DFT results

* NaPdPu2S4 (Cmcm): r2SCAN meta-GGA Fermi-level DOS projected onto Pd 4d orbitals (per eV per Pd atom) 0.46, Fermi-level DOS projected onto Pu 6d orbitals (per eV per Pu atom) 0.088, Fermi-level DOS projected onto Pu 5f orbitals (per eV per Pu atom) 1.97, Fermi-level DOS projected onto S 3p orbitals (per eV per S atom) 0.13
* ordered SrGe1.5Si0.5 (Fmmm): r2SCAN meta-GGA Fermi-level DOS projected onto Sr 4d orbitals (per eV per Sr atom) 0.27, Fermi-level DOS projected onto Ge 4s orbitals (per eV per Ge atom) 0.095, Fermi-level DOS projected onto Ge 4p orbitals (per eV per Ge atom) 0.29, Fermi-level DOS projected onto Si 3p orbitals (per eV per Si atom) 0.29
* NiRhBi6 (C2/m): r2SCAN+rVV10 Fermi-level DOS projected onto Ni 3d orbitals (per eV per Ni atom) 0.59, Fermi-level DOS projected onto Rh 4d orbitals (per eV per Rh atom) 0.48, Fermi-level DOS projected onto Bi 6s orbitals (per eV per Bi atom) 0.059, Fermi-level DOS projected onto Bi 6p orbitals (per eV per Bi atom) 0.29
* Co3NiGa4 (P4/mmm): r2SCAN meta-GGA Fermi-level DOS projected onto Co 3d orbitals (per eV per Co atom) 0.51, Fermi-level DOS projected onto Ni 3d orbitals (per eV per Ni atom) 0.47, Fermi-level DOS projected onto Ga 4s orbitals (per eV per Ga atom) 0.020, Fermi-level DOS projected onto Ga 4p orbitals (per eV per Ga atom) 0.15